Computed values

Hf2SiC in P63/mmc, cell parameters taken from Hf2SiN
functional: BEEF-vdW
remark: without LO-TO splitting
maximum zone-center phonon frequency (no LO-TO splitting): 606 cm^-1

Ti2SiSb3 in P-4m2
functional: SevenNet-l3i5 (machine-learned potential)
remark: without LO-TO splitting
maximum zone-center phonon frequency (no LO-TO splitting): 252 cm^-1